Calculated properties

Q: What does LDA give for ordered Si0.1Ge0.9 (I-4m2, #119) (+1.6% uniaxial strain along [110])?
A: The strain energy is 1.882 meV/atom and the σ (uniaxial, tension positive) is 1.761 GPa.

Task: estimate the r2SCAN result for ordered PbCdS1.5Se0.5 (R-3m, #166).
Answer: harmonic average of the effective mass of holes over crystal directions 0.510 m_e

Task: estimate the MACE-MPA-0 (machine-learned potential) result for SrBiBS4 (C2/m, #12) (+1.2% biaxial strain in the (100) plane).
Answer: strain energy 1.311 meV/atom and average in-plane stress (σxx + σyy)/2 (tensile > 0) 0.708 GPa

Q: What does PBEsol give for Ga5Sb3Se3 (Pmm2, #25)?
A: The mean atomic volume is 27.7 Å³ per atom.